[HSE06 hybrid DFT] an O vacancy with 2 N in place of 2 O beside it near the interface of monoclinic HfO2(001) on amorphous SiO2, 0.7 Å into the monoclinic HfO2 from interface 1 (remark: one site in one model; involves a charge at which two N have bonded as N2 or its anion; the defect moves or rebonds away from this site; this method missed its lab check): ε(+6/+5) − E_VBM (monoclinic HfO2) = 0.48 eV